Compound & Symmetry & Case & Theory & Remark & Phonon frequency at 50% thermal conductivity accumulation [THz] & Cutoff phonon mean free path for 50% accumulation of κ$_{lat}$ [nm] \\
\hline
zinc-blende BP & F-43m & Ru on B's site, charge +1, no free-carrier scattering, 1e20 defects/cm³, 300 K, relaxation-time approximation & HSE06 (partly with r2SCAN force constants) + T-matrix and Boltzmann transport & the same calculation in r2SCAN missed its lab check on dopants that give free carriers; from a small supercell, whose images affect the defect strongly & 5.9 & 110 \\
zinc indium gallium oxide ZnInGaO$_4$ & R3m & vacancy on O's site, 1 × 10²⁰ cm⁻³ defects of charge +2 on oxygen sites surrounded by 1 Ga and 3 Zn, ordered structural model, at 300 K within the RTA, phonon scattering by carriers ignored & HSE06 (partly with r2SCAN force constants) + T-matrix and Boltzmann transport & the same calculation in r2SCAN missed its lab check on dopants that give free carriers; the defect's scattering is probably a little low; the real, disordered material conducts heat much less well; a lower structure may have been missed; this charge state may not be the stable one & 1.4 & 260 \\
monoclinic HfO$_2$ & P2$_1$/c & Fe in an interstitial position (Fe$_{i}$), RTA at 300 K, q = +3, S = 3/2, n$_{def}$ = 1×10²⁰ cm⁻³, without phonon–carrier scattering & PBEsol (partly with r2SCAN force constants) + T-matrix and Boltzmann transport & the same calculation in r2SCAN missed its lab check on dopants that give free carriers; the defect's scattering is probably a little low; leaves out scattering by the defect's spin or reorientation; the host's anharmonic force constants fit less well than usual & 2.0 & 40 \\
zinc-blende GaAs & F-43m & N on As's site, neutral, 1e20 defects/cm³, 300 K, relaxation-time approximation & HSE06 (partly with r2SCAN force constants) + T-matrix and Boltzmann transport & the same calculation in r2SCAN missed its lab check & 1.5 & 310 \\